DFT results

| Crystal | System | Method | Remark | Result |
|---|---|---|---|---|
| monoclinic (P21/c) ZrO₂ with La on 12.5% and Ce on 6.25% of cation sites and compensating vacancies on 3.12% of O sites | stress-free, one quasi-random Zr26La4Ce2O62 cell | HSE06 hybrid DFT | - | ε_r^S (static, mean) 21.8; lowest eigenvalue of the clamped static dielectric tensor 19.2; second-largest principal static permittivity at constant strain 22.1; highest principal static relative permittivity at constant strain 24.2 |
| wurtzite gallium nitride | chromium on the gallium site (Cr_Ga), in its lowest form at each charge | HSE06 hybrid DFT | not checked against measurements | lowest principal value of the elastic dipole tensor for q = -1, E_F = E_VBM (positive = expansive) 4.5 eV; middle eigenvalue of the elastic dipole tensor, charge state -1, E_F at the valence band maximum (positive for lattice expansion) 5.7 eV; most positive principal value of the elastic dipole tensor for charge state -1, Fermi level pinned at the VBM (positive for an expansive defect) 5.7 eV |
| an extra Sc atom in amorphous SiO2 | charge +2, mean over cells' lowest sites | r2SCAN meta-GGA | a learned potential made the glass | Bader charge of Sc 1.79 e; total magnetization 1 Bohr magnetons |
| gaseous InMe2(StBu) | name: (tert-butanethiolato)dimethylindium | binary-encounter-Bethe (BEB) theory on Hartree-Fock orbitals with an ωB97M-V threshold | not checked against measurements | total ionization cross section at an incident electron energy of 10 eV 0.477 Å²; total ionization cross section at an incident electron energy of 12 eV 1.62 Å²; total ionization cross section at an incident electron energy of 15 eV 3.88 Å²; total ionization cross section at an incident electron energy of 20 eV 9.37 Å²; total ionization cross section at an incident electron energy of 30 eV 16.9 Å²; total ionization cross section at an incident electron energy of 50 eV 23.2 Å² |